Calculated properties

Crystal & Symmetry & Method & Volume per atom [Å3/atom] \\
\hline
tetragonal cobalt indium telluride (CoIn$_2$Te$_4$) & I$\bar{4}$2m, No. 121 & r²SCAN+rVV10 & 33.1 \\
tetragonal intermetallic NiPt$_2$Zn & P4/mmm, No. 123 & r²SCAN & 13.6 \\